Computed values

crystal  case  method  remark  E_bind (> 0 if bound) relative to interstitial H 4.6 Å into amorphous ZrO2, E_F at VBM (a-ZrO2) [eV]  binding energy relative to interstitial H 4.6 Å into amorphous ZrO2, bound positive, midgap Fermi level of amorphous ZrO2 [eV]
an O vacancy with added H near the interface of amorphous ZrO2 on amorphous SiO2  1.2 Å into the amorphous ZrO2 from interface 1  HSE06  one site in one model; the defect moves or rebonds away from this site; a lower structure may be missing; the passivant doesn't stay bonded at the defect; includes a wider rearrangement of the stack; an unsure charge correction; its depth differs with its charge; not checked against measurements  -0.01  -0.01